Computed values

DFT (LDA) gives TiTaVRh (F-43m) an enthalpy of formation of -0.35 eV/atom.
DFT (LDA) predicts that BaSn3Te4 (Pm-3m) has an enthalpy of formation of -0.59 eV/atom.
HSE06+D3(BJ) predicts that Zr3SSe3Te2 (P3m1) has an enthalpy of formation of -1.42 eV/atom.
DFT-r2SCAN predicts that MgAg₂SiS₄ (#82) has an enthalpy of formation of -0.79 eV/atom.
AM05 gives Cu₂IrAg (#123) (remark: doubtful: it includes the strain energy of another functional's geometry) an enthalpy of formation of 0.18 eV/atom.
r²SCAN+rVV10 predicts that CsIn₄I₅ (#87) has an enthalpy of formation of -0.91 eV/atom.
DFT-PBEsol gives CuAlI₄ (#82) an enthalpy of formation of -0.69 eV/atom.
optB86b-vdW predicts that Hf₃TiZr₄N₂ (#69) (remark: doubtful: it includes the strain energy of another functional's geometry) has an enthalpy of formation of -0.80 eV/atom.